Computed values

Ir<sub>3</sub>LaSi<sub>2</sub> (space group P6/mmm) | revTPSS | formation energy from the elements -0.96 eV per atom
MoTi<sub>4</sub>CN<sub>4</sub> (space group Imm2) | r2SCAN (remark: doubtful: it includes the strain energy of another functional's geometry) | formation energy from the elements -1.45 eV per atom
PtVSSe<sub>3</sub> (space group P3m1) | LDA (remark: doubtful: it includes the strain energy of another functional's geometry) | formation energy from the elements -0.54 eV per atom
Ti<sub>2</sub>HfPb<sub>3</sub>O<sub>9</sub> (space group P4/mmm) | SevenNet-l3i5 (machine-learned potential) | formation energy from the elements -2.36 eV per atom
ordered Sn<sub>0.5</sub>Ge<sub>0.5</sub>Se<sub>2</sub> (space group P-3m1) | r2SCAN+rVV10 (remark: doubtful: it includes the strain energy of another functional's geometry) | formation energy from the elements -0.28 eV per atom
GeSSe (space group P2/m) | PBEsol (remark: doubtful: it includes the strain energy of another functional's geometry) | formation energy from the elements -0.20 eV per atom
Pb<sub>3</sub>Pd<sub>8</sub>Si (space group P-6m2) | WC (remark: doubtful: it includes the strain energy of another functional's geometry) | formation energy from the elements -0.27 eV per atom
CoFe<sub>2</sub>Mn (space group Pmmm) | PET-OMat-S (machine-learned potential) | formation energy from the elements 0.05 eV per atom
spinel CdSc<sub>2</sub>Se<sub>4</sub> | PBEsol | formation energy from the elements -1.38 eV per atom
PtNiRuTi (space group P4mm) | RPBE (remark: doubtful: it includes the strain energy of another functional's geometry) | formation energy from the elements -0.26 eV per atom
CoFe<sub>2</sub>Y (space group R-3m) | PBE | formation energy from the elements -0.11 eV per atom
Sn<sub>4</sub>Cu<sub>3</sub>Au (space group P2/m) | SevenNet-0 (machine-learned potential) | formation energy from the elements -0.07 eV per atom